First-principles data

Q: What does r2SCAN+rVV10 give for InGaS3 (Cmc21) (at 300 K)?
A: The cubic-to-harmonic force ratio in percent at classical thermal displacements is 18, the percent of heat-carrying phonon scattering due to four-phonon processes is 5 and the percent of lattice heat conduction due to interband phonon tunneling is 2.

Task: estimate the r2SCAN result for hafnium germanate (#141) (at 300 K).
Answer: cubic-to-harmonic force ratio in percent at classical thermal displacements 13, percent of heat-carrying phonon scattering due to four-phonon processes 4 and percent of lattice heat conduction due to interband phonon tunneling 3